{"compound": "amorphous form of InGaZnO₄", "system": "Ga atom (bonded to 4 O; 1.63 Å from the defect) at an O vacancy (charge 0; the missing O was bonded to 2 Ga and 1 Zn; nearest metals Ga at 1.6 Å, Zn at 1.6 Å, Ga at 1.7 Å, Zn at 3.1 Å and In at 3.3 Å)", "method": "LAK on r2SCAN geometries", "remark": "such values missed their lab check; a learned potential made the glass", "⁷¹Ga quadrupole coupling constant (C_Q) [MHz]": 7.6}